Computed values

Compound & Space group & Case & Theory & Remark & Ionization potential (IP) [eV] & experimental value \\
\hline
HBiSe2O6 & - & neutral O vacancy (site 5 of 6) in a sheet, 30-atom cell & HISS & doubtful & 5.9 & - \\
Ga2PSb & I-42d & (110) surface, 8.2 Å film & r2SCAN+D3(BJ) & - & 5.1 & - \\
MgCd2SSe2 (010) surface & Cmc2_1 & 3.6 Å thick film & HISS & - & 6.7 & - \\
cadmium(II) telluride (001) surface & P4_2/mnm & 11.5 Å thick film & HSE06 & - & 5.7 & CdTe (phase not stated): ionisation energy = 5.78 eV (photothreshold) \\
CsCl2 (110) surface & I4/mmm & 10.0 Å thick film & HSE06 & - & 6.7 & - \\
sodium tetrahydroborate (001) surface & P4_2/nmc & 11.6 Å thick film & sX-LDA & - & 7.7 & - \\
AsP3 & Cm & sheet, 3 layers & LDA & doubtful & 5.6 & - \\
KTlO (010) surface & C2/m & 7.2 Å thick film & r2SCAN & - & 3.8 & - \\
InGaSb2 & I-42d & (110) surface, 6.7 Å film & MS-PBEl & - & 4.6 & - \\
Rb2VCl3F & Immm & (100) surface, 10.5 Å film & BEEF-vdW & not the ground state & 2.8 & - \\
BeAg2SnTe4 & I-42m & (100) surface, 15.1 Å film & HSE06 & - & 5.2 & - \\
InAl3P3As (010) surface & Cm & 7.9 Å thick film & LDA & - & 5.7 & - \\
InAlPAs & Pmn21 & (100) surface, 6.1 Å film & HSE06@PBE & - & 5.8 & - \\
WMo2Se3Te3 & Cm & sheet, 2 layers & r2SCAN+rVV10 & doubtful & 4.8 & - \\
IrAsTe & - & slab model of the (010) surface, ~12 Å thick, outermost Te replaced by Se & OFR2 & - & 5.3 & - \\
Sn2ZnO3 & Pmmn & two-dimensional structure, number of layers: 2 & HSE06+D3 & - & 4.8 & - \\